gaseous ZnEt2, name: diethylzinc (DEZ) by G0W0@ωB97X-D3(BJ)//ωB97X-D3(BJ) (remark: not checked against measurements) → binding energy of occupied level 8 (counted from the highest, with levels of like energy grouped) 14.3 eV, binding energy of occupied level 9 (counted from the highest, with levels of like energy grouped) 14.7 eV, binding energy of occupied level 10 (counted from the highest, with levels of like energy grouped) 14.9 eV, binding energy of occupied level 11 (counted from the highest, with levels of like energy grouped) 16.3 eV, binding energy of occupied level 12 (counted from the highest, with levels of like energy grouped) 16.5 eV, binding energy of occupied level 13 (counted from the highest, with levels of like energy grouped) 19.7 eV
gaseous Zn(allyl)Me, name: (allyl)(methyl)zinc by G0W0@ωB97X-D3(BJ)//ωB97X-D3(BJ) (remark: not checked against measurements) → binding energy of occupied level 8 (counted from the highest, with levels of like energy grouped) 14.3 eV, binding energy of occupied level 9 (counted from the highest, with levels of like energy grouped) 15.6 eV, binding energy of occupied level 10 (counted from the highest, with levels of like energy grouped) 16.6 eV, binding energy of occupied level 11 (counted from the highest, with levels of like energy grouped) 16.8 eV, binding energy of occupied level 12 (counted from the highest, with levels of like energy grouped) 18.3 eV, binding energy of occupied level 13 (counted from the highest, with levels of like energy grouped) 21.5 eV
gaseous Te(NHMe)(NEtMe), name: (ethylmethylamido)(methylamido)tellurium by G0W0@ωB97X-D3(BJ)//ωB97X-D3(BJ) (remark: not checked against measurements) → binding energy of occupied level 8 (counted from the highest, with levels of like energy grouped) 14.3 eV, binding energy of occupied level 9 (counted from the highest, with levels of like energy grouped) 14.8 eV, binding energy of occupied level 10 (counted from the highest, with levels of like energy grouped) 15.7 eV, binding energy of occupied level 11 (counted from the highest, with levels of like energy grouped) 16.3 eV, binding energy of occupied level 12 (counted from the highest, with levels of like energy grouped) 18.4 eV, binding energy of occupied level 13 (counted from the highest, with levels of like energy grouped) 20.2 eV
gaseous Al(iPr), name: isopropylaluminium by G0W0@ωB97X-D3(BJ)//ωB97X-D3(BJ) (remark: not checked against measurements) → binding energy of occupied level 8 (counted from the highest, with levels of like energy grouped) 15.5 eV, binding energy of occupied level 9 (counted from the highest, with levels of like energy grouped) 18.9 eV, binding energy of occupied level 10 (counted from the highest, with levels of like energy grouped) 22.3 eV, binding energy of occupied level 11 (counted from the highest, with levels of like energy grouped) 24.5 eV
gaseous AlMe3(CO), name: carbonyltrimethylaluminium by G0W0@ωB97X-D3(BJ)//ωB97X-D3(BJ) (remark: not checked against measurements) → binding energy of occupied level 8 (counted from the highest, with levels of like energy grouped) 21.5 eV, binding energy of occupied level 9 (counted from the highest, with levels of like energy grouped) 37.1 eV
gaseous Ga(NH2)3, name: triamidogallium by G0W0@ωB97X-D3(BJ)//ωB97X-D3(BJ) (remark: not checked against measurements) → binding energy of occupied level 8 (counted from the highest, with levels of like energy grouped) 25.8 eV, binding energy of occupied level 9 (counted from the highest, with levels of like energy grouped) 26.6 eV, binding energy of occupied level 10 (counted from the highest, with levels of like energy grouped) 26.7 eV